Simulation summary

When a hydroxyl's O at interstitial H (charge +1) in InGaZnO₄ with an amorphous structure is calculated with r2SCAN with a full core hole (remark: such values missed their lab check; a learned potential made the glass; some sites aren't minima in HSE06; some sites include a lasting rearrangement of the glass), the shift of the centroid of the O K-edge absorption (relative to the same atom without the defect, mean over the 12 sites where it's bonded to 1 In and 2 Zn) is 0.90 eV.
When a surface Al atom (bonded to 3 N, and to O of the adsorbate; level with the adsorbate-free surface's top heavy atom) beside intact adsorbed N2O on clean AlN(101̄0) surface (coverage 1.08 × 10¹⁴ cm⁻²) is calculated with HSE06 ΔSCF on r2SCAN+rVV10 geometries (remark: its lab check passed, but had no case like this; its calibration, in a metal, may not carry over), the core-level Al 2p3/2 binding energy (from the vacuum level of the adsorbate-free surface, calibrated to one measured line) is 78.17 eV.
When an O atom (bonded to 1 In, 1 Ga and 2 Zn; 2.75 Å from the defect) at an O vacancy (charge +2; the missing O was bonded to 2 In and 1 Zn; nearest metals In at 2.3 Å, In at 2.5 Å, Zn at 2.8 Å, Ga at 2.9 Å and Ga at 3.0 Å) in amorphous oxide with a metal composition of In:Ga:Zn = 2:1:3 is calculated with LAK on r2SCAN geometries (remark: such values missed their lab check; a learned potential made the glass), the quadrupole coupling C_Q of ¹⁷O is -4.15 MHz.
We ran HISS on one H substituting for O in amorphous In-Sn-Zn oxide (In:Sn:Zn = 1:1:1) (electron chemical potential at the CBM, 12 sampled sites that can bind excess electrons) (remark: a learned potential made the glass; not checked against measurements) and found that its share of sites whose stable charge is +1 is 92 % and its share of sites whose stable charge is -1 is 8 %.